First-principles data

Formula & Space group & System & Method & Remark & Enthalpy of formation [eV/atom] \\
\hline
ZrWN$_{2}$ & #164 & (3+3) SL & SevenNet-l3i5 (machine-learned potential) & - & -0.70 \\
Ba$_{2}$Bi & #139 & - & PET-OMAD-S (machine-learned potential) & - & -0.79 \\
Ti$_{2}$Pt$_{2}$SiGe & #115 & (2+2) SL & DFT-PBE & - & -0.89 \\
GeBiSbS4 & - & sheet & rev-vdW-DF2 & - & -0.32 \\
MoTe$_{2}$ (molybdenum(IV) telluride) & - & atomically thin sheet & DFT-PBE & doubtful: it includes the strain energy of another functional's geometry & -0.23 \\
CeLaTa$_{2}$SeS & #99 & (1+1) SL & DFT-PBE & - & -0.69 \\
NiCuIn & #156 & - & PET-OMat-S (machine-learned potential) & - & 0.25 \\
Cs4PdPtC4 & P-3m1 & 1 + 1 superlattice & rSCAN & doubtful: it includes the strain energy of another functional's geometry & -0.12 \\